Calculations on a Zn atom (bonded to 4 O; 2.41 Å from the defect) at an O vacancy holding one H (charge +1; as H on metal; the missing O was bonded to 1 In, 1 Ga and 1 Zn; nearest metals In at 1.9 Å, Ga at 2.3 Å, Zn at 2.4 Å, In at 2.8 Å and In at 3.4 Å) in amorphous-phase InGaZnO4 with r2SCAN (remark: not checked against measurements; a learned potential made the glass; without the cell's charged background, about 0.2 eV higher per unit of positive charge; with the core hole its sign may differ) yield a ΔEB(Zn 1s, initial state) with respect to the pristine-film Zn average of 0.35 eV and an initial-state Zn 1s core-level shift (CLS) from the same atom's binding energy in the pristine structure of 0.50 eV.